First-principles data

| Compound | Space group | Method | Longitudinal wave speed c$_L$ in a polycrystal [km/s] | Isotropic aggregate V$_S$ [km/s] | Elastic-constant Debye temperature T$_D$ [K] |
|---|---|---|---|---|---|
| Cs$_3$RbPd$_2$TeSe$_3$ | P1, No. 1 | GGA-PBEsol | 2.683 | 1.317 | 138.6 |
| MgBeCd$_4$Se$_2$Te$_4$ | C2, No. 5 | r²SCAN | 3.607 | 1.800 | 193.0 |
| antiperovskite Cr$_3$GaN | Pm-3m, No. 221 | PET-OMAD-S (machine-learned potential) | 7.341 | 4.022 | 604.6 |
| B4N2AsP | Pm | GGA-PBEsol | 10.44 | 6.518 | 1029 |
| Ga$_4$AlP$_3$As$_2$ | Imm2, No. 44 | GGA-PBEsol | 5.749 | 3.322 | 397.0 |
| BaSrY4O8 | F-43m | GAM | 5.626 | 2.791 | 358.2 |
| TiRu3B | Pm-3m | SevenNet-0 (machine-learned potential) | 6.284 | 2.905 | 409.4 |
| HfZr$_3$Ta$_4$N$_4$ | I4mm, No. 107 | GGA-PBEsol | 5.546 | 2.943 | 405.5 |